Simulation summary

r2SCAN run on Yb4OCl6 in P63mc, hexagonal finished: number of electrons in occupied 3p states per Cl atom = 5.4, band center ε_3p − E_VBM of occupied Cl states = -6.60 eV
r2SCAN+U+rVV10 run on V2CuF12 in P-1, triclinic finished: Cu local moment = 0.82 μB
r2SCAN run on ZnPd9Sc2 in P4/mmm, tetragonal finished: reflectance (λ = 450 nm) = 67 %, reflectance (λ = 550 nm) = 58 %, reflectance (λ = 633 nm) = 49 %, reflectance (λ = 650 nm) = 48 %
r2SCAN run on RhTa2Ti in P4mm, tetragonal finished: Ti 3d PDOS at E_F (states/eV/Ti atom) = 0.53, Ta 5d PDOS at E_F (states/eV/Ta atom) = 0.52, Rh 4d PDOS at E_F (states/eV/Rh atom) = 0.36